First-principles data

| compound | symmetry | method | result |
|---|---|---|---|
| Y6Ir5Zn | Immm | r2SCAN | Y 4d PDOS per atom integrated over occupied states 2.2; E_F-referenced center of mass of the occupied Y 4d partial DOS -2.71 eV; Ir 5d PDOS per atom integrated over occupied states 8.1; E_F-referenced center of mass of the occupied Ir 5d partial DOS -2.53 eV; Zn 3d PDOS per atom integrated over occupied states 9.9; E_F-referenced center of mass of the occupied Zn 3d partial DOS -7.60 eV |
| orthorhombic Ba(H2PO4)2 | - | r2SCAN | Ba 5p PDOS per atom integrated over occupied states 6.0; occupied Ba 5p band center relative to the valence band maximum -9.71 eV; H 1s PDOS per atom integrated over occupied states 0.4; occupied H 1s band center relative to the valence band maximum -7.35 eV; P 3p PDOS per atom integrated over occupied states 1.1; occupied P 3p band center relative to the valence band maximum -4.90 eV |
| Ca12Au5N2 | C2/m | r2SCAN | Au 5d PDOS per atom integrated over occupied states 9.9; E_F-referenced center of mass of the occupied Au 5d partial DOS -5.04 eV; N 2p PDOS per atom integrated over occupied states 4.9; E_F-referenced center of mass of the occupied N 2p partial DOS -2.65 eV |
| La2MgRh4Bi3 | P-4m2 | r2SCAN | La 5d PDOS per atom integrated over occupied states 2.1; E_F-referenced center of mass of the occupied La 5d partial DOS -2.34 eV; La 4f PDOS per atom integrated over occupied states 0.2; E_F-referenced center of mass of the occupied La 4f partial DOS -1.64 eV; Rh 4d PDOS per atom integrated over occupied states 8.5; E_F-referenced center of mass of the occupied Rh 4d partial DOS -2.36 eV |
| vanadium digermanide | I4/mmm | r2SCAN | V 3d PDOS per atom integrated over occupied states 4.1; E_F-referenced center of mass of the occupied V 3d partial DOS -1.41 eV; Ge 4s PDOS per atom integrated over occupied states 1.4; E_F-referenced center of mass of the occupied Ge 4s partial DOS -8.29 eV; Ge 4p PDOS per atom integrated over occupied states 2.7; E_F-referenced center of mass of the occupied Ge 4p partial DOS -3.89 eV |
| NaBaAsS3 | P21/c | r²SCAN+rVV10 | Ba 5p PDOS per atom integrated over occupied states 6.0; occupied Ba 5p band center relative to the valence band maximum -11.89 eV; As 4s PDOS per atom integrated over occupied states 1.7; occupied As 4s band center relative to the valence band maximum -10.40 eV; As 4p PDOS per atom integrated over occupied states 2.8; S 3p PDOS per atom integrated over occupied states 4.9 |
| Ca3Rh2P2 | Pbcm | r2SCAN | Rh 4d PDOS per atom integrated over occupied states 8.7; E_F-referenced center of mass of the occupied Rh 4d partial DOS -2.79 eV; P 3p PDOS per atom integrated over occupied states 4.3; E_F-referenced center of mass of the occupied P 3p partial DOS -3.77 eV |
| Pd2MoO6 | P42/mnm | r2SCAN | Pd 4d PDOS per atom integrated over occupied states 8.0; occupied Pd 4d band center relative to the valence band maximum -3.97 eV; Mo 4d PDOS per atom integrated over occupied states 3.5; occupied Mo 4d band center relative to the valence band maximum -5.08 eV; O 2p PDOS per atom integrated over occupied states 4.8; occupied O 2p band center relative to the valence band maximum -4.48 eV |
| TiCoRhGa | F-43m | r2SCAN | Ga 4s PDOS per atom integrated over occupied states 1.2; E_F-referenced center of mass of the occupied Ga 4s partial DOS -7.71 eV; Ga 4p PDOS per atom integrated over occupied states 2.6; E_F-referenced center of mass of the occupied Ga 4p partial DOS -3.71 eV |
| Pd2Au3Sn8 | P2/m | r2SCAN | Sn 5p PDOS per atom integrated over occupied states 2.5; E_F-referenced center of mass of the occupied Sn 5p partial DOS -3.01 eV |
| Zn2(PO4)F | C2/c | r2SCAN | Zn 3d PDOS per atom integrated over occupied states 10; occupied Zn 3d band center relative to the valence band maximum -4.01 eV; P 3p PDOS per atom integrated over occupied states 1.0; occupied P 3p band center relative to the valence band maximum -5.48 eV; O 2p PDOS per atom integrated over occupied states 5.2; occupied O 2p band center relative to the valence band maximum -3.31 eV |
| BiPSe4 | C2/c | r²SCAN+rVV10 | Bi 6s PDOS per atom integrated over occupied states 2.0; occupied Bi 6s band center relative to the valence band maximum -10.44 eV; Bi 6p PDOS per atom integrated over occupied states 2.3; P 3p PDOS per atom integrated over occupied states 2.9; Se 4p PDOS per atom integrated over occupied states 4.4; occupied Se 4p band center relative to the valence band maximum -2.26 eV |
| TiPt3 | Pmmn | r2SCAN | Ti 3d PDOS per atom integrated over occupied states 2.8; E_F-referenced center of mass of the occupied Ti 3d partial DOS -2.75 eV; Pt 5d PDOS per atom integrated over occupied states 8.9; E_F-referenced center of mass of the occupied Pt 5d partial DOS -3.74 eV |
| Cu2ZnF6 | Pnnm | r²SCAN+U | Cu 3d PDOS per atom integrated over occupied states 9.1; occupied Cu 3d band center relative to the valence band maximum -2.71 eV; Zn 3d PDOS per atom integrated over occupied states 10; occupied Zn 3d band center relative to the valence band maximum -3.17 eV; F 2p PDOS per atom integrated over occupied states 5.7; occupied F 2p band center relative to the valence band maximum -3.02 eV |
| Y2ScAl3 | P4/mmm | r2SCAN | Y 4d PDOS per atom integrated over occupied states 2.3; E_F-referenced center of mass of the occupied Y 4d partial DOS -2.17 eV; Sc 3d PDOS per atom integrated over occupied states 1.9; E_F-referenced center of mass of the occupied Sc 3d partial DOS -1.93 eV; Al 3p PDOS per atom integrated over occupied states 2.2; E_F-referenced center of mass of the occupied Al 3p partial DOS -2.48 eV |
| Li2AgCl3 | Fdd2 | r2SCAN | Ag 4d PDOS per atom integrated over occupied states 9.9; occupied Ag 4d band center relative to the valence band maximum -1.42 eV; Cl 3p PDOS per atom integrated over occupied states 5.7; occupied Cl 3p band center relative to the valence band maximum -2.43 eV |
| BiIrS | P21/c | r2SCAN | S 3p PDOS per atom integrated over occupied states 4.4; occupied S 3p band center relative to the valence band maximum -4.77 eV |
| KPd2Sb2 | C2/m | r²SCAN+rVV10 | Sb 5p PDOS per atom integrated over occupied states 3.5; E_F-referenced center of mass of the occupied Sb 5p partial DOS -3.23 eV |
| CsPaCl14 | P1 | r²SCAN+rVV10 | Cs 5p PDOS per atom integrated over occupied states 6.0; occupied Cs 5p band center relative to the valence band maximum -6.52 eV; Pa 6d PDOS per atom integrated over occupied states 2.5; Pa 5f PDOS per atom integrated over occupied states 1.6; occupied Pa 5f band center relative to the valence band maximum -1.77 eV; Cl 3p PDOS per atom integrated over occupied states 5.1 |
| Ti6GaAl | P-6m2 | r2SCAN | Ti 3d PDOS per atom integrated over occupied states 2.9; E_F-referenced center of mass of the occupied Ti 3d partial DOS -1.20 eV; Ga 4s PDOS per atom integrated over occupied states 1.2; E_F-referenced center of mass of the occupied Ga 4s partial DOS -6.85 eV; Ga 4p PDOS per atom integrated over occupied states 2.7; E_F-referenced center of mass of the occupied Ga 4p partial DOS -2.47 eV |
| CeGa2 | P6/mmm | r2SCAN | Ce 5d PDOS per atom integrated over occupied states 2.1; E_F-referenced center of mass of the occupied Ce 5d partial DOS -1.74 eV; Ce 4f PDOS per atom integrated over occupied states 1.1; E_F-referenced center of mass of the occupied Ce 4f partial DOS -0.20 eV; Ga 4s PDOS per atom integrated over occupied states 1.0; E_F-referenced center of mass of the occupied Ga 4s partial DOS -6.74 eV |
| Ba3In2(PO4)4 | P21/c | r2SCAN | Ba 5p PDOS per atom integrated over occupied states 5.9; occupied Ba 5p band center relative to the valence band maximum -10.33 eV; In 5s PDOS per atom integrated over occupied states 0.5; occupied In 5s band center relative to the valence band maximum -6.17 eV; In 5p PDOS per atom integrated over occupied states 0.8; occupied In 5p band center relative to the valence band maximum -4.62 eV |
| La2Ni3CuGe4 | P-4m2 | r2SCAN | La 5d PDOS per atom integrated over occupied states 2.3; E_F-referenced center of mass of the occupied La 5d partial DOS -2.77 eV; La 4f PDOS per atom integrated over occupied states 0.2; E_F-referenced center of mass of the occupied La 4f partial DOS -1.85 eV; Ni 3d PDOS per atom integrated over occupied states 8.9; E_F-referenced center of mass of the occupied Ni 3d partial DOS -1.95 eV |
| Sr8Mg2Ag | C2/m | r2SCAN | Ag 4d PDOS per atom integrated over occupied states 9.9; E_F-referenced center of mass of the occupied Ag 4d partial DOS -4.78 eV |
| C12H7Cl2NO6 | Pc | r²SCAN+rVV10 | N 2p PDOS per atom integrated over occupied states 3.0; occupied N 2p band center relative to the valence band maximum -6.86 eV; Cl 3p PDOS per atom integrated over occupied states 5.0; occupied Cl 3p band center relative to the valence band maximum -3.66 eV |
| La2RhIr3Sn4 | P-4m2 | r2SCAN | La 5d PDOS per atom integrated over occupied states 2.0; E_F-referenced center of mass of the occupied La 5d partial DOS -2.46 eV; La 4f PDOS per atom integrated over occupied states 0.2; E_F-referenced center of mass of the occupied La 4f partial DOS -1.67 eV; Rh 4d PDOS per atom integrated over occupied states 8.4; E_F-referenced center of mass of the occupied Rh 4d partial DOS -2.43 eV |
| La2Pt3AlSn4 | P-4m2 | r2SCAN | La 5d PDOS per atom integrated over occupied states 2.1; E_F-referenced center of mass of the occupied La 5d partial DOS -2.48 eV; La 4f PDOS per atom integrated over occupied states 0.2; E_F-referenced center of mass of the occupied La 4f partial DOS -1.71 eV; Pt 5d PDOS per atom integrated over occupied states 9.0; E_F-referenced center of mass of the occupied Pt 5d partial DOS -3.64 eV |
| Tl2SrNpF8 | Pmmm | r²SCAN+U | Tl 6s PDOS per atom integrated over occupied states 1.9; occupied Tl 6s band center relative to the valence band maximum -2.31 eV; Tl 6p PDOS per atom integrated over occupied states 0.4; occupied Tl 6p band center relative to the valence band maximum -3.50 eV; Np 6d PDOS per atom integrated over occupied states 1.1; occupied Np 6d band center relative to the valence band maximum -4.76 eV |
| Rb2MnV2O7 | P42/mnm | r²SCAN+U | Rb 4p PDOS per atom integrated over occupied states 6.0; occupied Rb 4p band center relative to the valence band maximum -9.41 eV; Mn 3d PDOS per atom integrated over occupied states 5.1; occupied Mn 3d band center relative to the valence band maximum -2.04 eV; V 3d PDOS per atom integrated over occupied states 2.9; occupied V 3d band center relative to the valence band maximum -3.92 eV |
| Zn3GaAl | C2/m | r2SCAN | Zn 3d PDOS per atom integrated over occupied states 10; E_F-referenced center of mass of the occupied Zn 3d partial DOS -7.77 eV; Ga 4s PDOS per atom integrated over occupied states 1.4; E_F-referenced center of mass of the occupied Ga 4s partial DOS -6.06 eV; Ga 4p PDOS per atom integrated over occupied states 2.6; E_F-referenced center of mass of the occupied Ga 4p partial DOS -3.86 eV |
| AuS2Cl2 | P-1 | r²SCAN+rVV10 | Au 5d PDOS per atom integrated over occupied states 9.2; occupied Au 5d band center relative to the valence band maximum -4.07 eV; S 3p PDOS per atom integrated over occupied states 4.1; Cl 3p PDOS per atom integrated over occupied states 5.4; occupied Cl 3p band center relative to the valence band maximum -2.85 eV |
| LaIrSiH | P4/nmm | r2SCAN | Si 3p PDOS per atom integrated over occupied states 2.8; E_F-referenced center of mass of the occupied Si 3p partial DOS -3.72 eV; H 1s PDOS per atom integrated over occupied states 1.1; E_F-referenced center of mass of the occupied H 1s partial DOS -4.17 eV |